a free-standing (001) film of 6 cation layers cut from brookite (Pbca) TiO2 (indexed on a 9.2 × 5.4 × 5.1 Å cell, with 2 × (O replaced by NH) on each face per 50 Å² cell) was studied in r2SCAN on r2SCAN+rVV10 geometries (remark: not checked against measurements; these methods wrongly put other TiO2 phases below rutile), where its energy relative to the bulk rutile (P42/mnm) phase and free NH3 and H2O at 0 K equals 437.5 meV per cation and its bulk transformation energy from rutile (P42/mnm) to the polymorph from which the slab was cut equals -28.7 meV per cation.